{"compound": "Mg2Pd3Sb", "space_group": "P-3m1", "system": "(10-10) surface, 11.7 Å film", "method": "r2SCAN meta-GGA", "surface energy σ [J/m^2]": 1.10}
{"compound": "Sc2SbS", "space_group": "R-3m", "system": "(11-20) surface, 9.5 Å film", "method": "HSE06 hybrid DFT", "calculated energy band gap [eV]": 0.00}
{"compound": "Zr2NiGe2", "space_group": "C2/m, No. 12", "method": "r²SCAN+rVV10", "density of states N(E) averaged over approximately EF ± 0.2 eV [states/eV per atom]": 0.506}
{"compound": "Pd6Sn2Si (10-10)", "space_group": "P-62m, No. 189", "system": "18.0 Å film", "method": "r2SCAN meta-GGA", "surface energy σ [J/m^2]": 1.29}